First-principles data

According to transition-state theory on r²SCAN+rVV10, the reaction HfCp2Me2 → C12H15Hf* + H* (by C-H scission; HfCp2Me2 = bis(cyclopentadienyl)dimethylhafnium) at a full inhibitor layer of acetylacetone (enol) (bound by Hacac → C5H7O2* + ½ H2; 2.5 per nm²) on clean (0001) facet of Ru (1.57 nm² cell, gas at 10 Pa) (remark: not checked against measurements; the inhibitors move aside, over an unknown barrier; with estimated vibrations) has a base-10 logarithm of the Arrhenius A factor for reaction from the adsorbed precursor state in s⁻¹ at 250 °C of 10.6 and a log10 of the rate constant from the adsorbed state in s⁻¹ at 250 °C of -2.3.